Calculated properties

Within r2SCAN+rVV10 with HSE06 band edges, the Bi2SiO5(100) (Cmc2_1)/InGa3N4(010) (Cm) [wurtzite (11-20)] heterojunction (remark: this method missed its lab check) is found to have a conduction offset (film less substrate) of 0.57 eV. the PbSe(110) (Fm-3m)/CdSe(110) (F-43m) heterojunction was studied in r2SCAN+rVV10 with HSE06 band edges (remark: this method missed its lab check), where its conduction offset (film less substrate) equals -0.22 eV. Within r2SCAN+rVV10 with HSE06 band edges, I4/mmm CaO2(001) on Pnma Ca2SiO4(100) (remark: this method missed its lab check) is found to have a conduction offset (film less substrate) of -0.49 eV. Within r2SCAN+rVV10 with HSE06 band edges, I-42m Ag2BaGeS4(001) on Pm-3m CsPbF3(100) (remark: this method missed its lab check) is found to have a conduction offset (film less substrate) of -0.12 eV. the BiInO3(100) (Pna2_1)/BaTiO3(010) (Amm2) heterojunction was studied in r2SCAN+rVV10 with HSE06 band edges, where its conduction offset (film less substrate) equals 0.50 eV. the Bi12GeO20(100) (I23)/SiC(100) (F-43m) heterojunction was studied in r2SCAN+rVV10 with HSE06 band edges (remark: this method missed its lab check), where its conduction offset (film less substrate) equals -0.36 eV. Within r2SCAN+rVV10 with HSE06 band edges, the Cu2HgSiTe4(110) (I-42m)/Pb2ZrTiO6(100) (I4mm) [perovskite (110)] heterojunction (remark: this method missed its lab check) is found to have a conduction offset (film less substrate) of 0.01 eV. Within r2SCAN+rVV10 with HSE06 band edges, the CdCN2(01-12) (R-3m)/PbSe(110) (Fm-3m) heterojunction (remark: this method missed its lab check) is found to have a conduction offset (film less substrate) of 2.33 eV.